Computed values

- Si(001)-2×1 surface without adsorbates, band of the Si-O stretch of OH bonded to Si (mixed with the motion of the slab's own bonds; bend of OH bonded to Si; the higher in wavenumber of 2 such; one mode per cell) at the reacting site after the step H2O(g) → OH* + H* (at the two atoms of one dimer (bare Si and bare Si)), simulation cell of 2.4 nm²: r2SCAN+rVV10 (remark: the product may have lower forms) mean length of the bonds involved in the stretch 1.656 angstrom, axial component of the bond's Cartesian interatomic force constant 24.7 eV/Å², band composition (share of the assigned motion) 43 %
- α-cristobalite SiO2(101) with 4.9 single silanols per nm², band of the antisymmetric C-H stretch of CH3 bonded to C (the higher in wavenumber of 2 such; 2 modes per cell) at the reacting site after the step O-H* + Hf(MeCp)2Me(OMe) → O-Hf(MeCp)2(OMe)* + CH4, 1.6 nm² cell: rev-vdW-DF2 (remark: the product may have lower forms) mean length of the bonds involved in the stretch 1.099 angstrom